[GGA-PBEsol] delta1-molybdenum mononitride, biaxially strained by +0.8% in the (0001) plane (remark: without LO-TO splitting): highest optical phonon frequency at Γ = 505 cm-1
[MACE-MPA-0 (machine-learned potential)] AlNO4 (space group P21) (remark: without LO-TO splitting): highest optical phonon frequency at Γ = 990 cm-1
[LDA] AlB2N3 (space group P63mc), biaxially strained by +0.5% in the (0001) plane (remark: without LO-TO splitting): highest optical phonon frequency at Γ = 1251 cm-1
[GGA-PBE] TaNb3As2P2 (space group Cm), -0.8% strain applied along the [010] axis (remark: without LO-TO splitting): highest optical phonon frequency at Γ = 379 cm-1
[GGA-PBEsol] LaRh3B (space group Pm-3m), +1.5% uniaxial strain along [001] (remark: without LO-TO splitting): highest optical phonon frequency at Γ = 499 cm-1
[SevenNet-l3i5 (machine-learned potential)] Al4SeS3 (space group Pm) (remark: doubtful: it relaxed to a cell whose proportions differ from the given one's by over 8%; without LO-TO splitting): highest optical phonon frequency at Γ = 489 cm-1
[GGA-PBE] elemental phosphorus (P), 2D form, -1.6% equibiaxial in-plane strain (remark: without LO-TO splitting): highest optical phonon frequency at Γ = 473 cm-1
[EAM (force field)] antifluorite dimagnesium plumbide, +1% strain applied along the [110] axis (remark: without LO-TO splitting): highest optical phonon frequency at Γ = 160 cm-1
[PET-OMat-S (machine-learned potential)] CsCl-type TiFe, +3.6% equibiaxial strain in (001), other strain components zero (remark: without LO-TO splitting): highest optical phonon frequency at Γ = 200 cm-1
[PBE+D3(BJ)] titanium disulphide (TiS2) (space group P-3m1), biaxially strained by -1.2% in the (0001) plane (remark: without LO-TO splitting): highest optical phonon frequency at Γ = 394 cm-1
[r²SCAN] AgSbS2 (space group R3m) (remark: without LO-TO splitting): highest optical phonon frequency at Γ = 316 cm-1
[EAM (force field)] PtNiAgCu5 (space group Pmm2) (remark: without LO-TO splitting): highest optical phonon frequency at Γ = 261 cm-1
[MACE-MPA-0 (machine-learned potential)] Ni2CuAl3 (space group P4mm) (remark: without LO-TO splitting): highest optical phonon frequency at Γ = 377 cm-1
[GGA-PBEsol] Ge3Si (space group P-4m2), +2% strain along the [001] axis, no transverse cell relaxation (remark: without LO-TO splitting): highest optical phonon frequency at Γ = 388 cm-1
[MACE-MPA-0 (machine-learned potential)] ZrHf2TiSe8 (space group C222) (remark: without LO-TO splitting): highest optical phonon frequency at Γ = 202 cm-1
[MACE-MPA-0 (machine-learned potential)] BiAl3O6 (space group Pm) (remark: without LO-TO splitting): highest optical phonon frequency at Γ = 783 cm-1